DFT results

* OH-terminated amorphous Al₂O₃ (7.2 OH nm⁻²), reaction [CHO2]* + MoCl5 → Cl* + [CHO2]MoCl4* at a full inhibitor layer of HCOOH (bound by HCOOH + OH* → CHO2* + H2O; 4.5 per nm²), simulation cell cross-section 1.11 nm²: HSE06-D3(BJ)//r²SCAN+rVV10 (remark: not checked against measurements; in the adsorbed product the ligand only bridges to the surface; one patch of a glass that a learned potential made; the slab has a lower form) reaction energy with the products still adsorbed, referenced to the separated reactants -0.62 eV
* reaction Ta((CH3)3CN)(N(CH3)2)3* → Ta((CH3)3CN)(N(CH3)2)2* + N(CH3)2* on Al-terminated Al3Ta(110): optB88-vdW//rev-vdW-DF2 (remark: this method puts whole depositions too far uphill) Δ_rE for separately adsorbed species -0.63 eV
* OH-terminated a-WO₃ (4.1 OH/nm²) as a model for tungsten native oxide, reaction [C5H13O2Si]* + Ru(tmm)(CO)3 → [C5H13O2Si]Ru(tmm)(CO)2* + CO (Ru(tmm)(CO)3 = tricarbonyl(trimethylenemethane)ruthenium) at a full inhibitor layer of trimethoxy(propyl)silane (bound by Si(nPr)(OMe)3 + H* → SiC5H13O2* + CH4O; 2.0 per nm²), less one molecule per cell,, simulation cell cross-section 1.46 nm²: rev-vdW-DF2//r²SCAN+rVV10 (remark: not checked against measurements; one patch of a glass that a learned potential made) reaction energy with the products still adsorbed, referenced to the separated reactants 0.86 eV, ΔE, separated reactants → separated products 1.07 eV
* OH* + * → H* + O* on Ni/Si-terminated NiSi(111), with * a surface site: r²SCAN+rVV10//rev-vdW-DF2 (remark: not checked against measurements) Δ_rE for separately adsorbed species -0.59 eV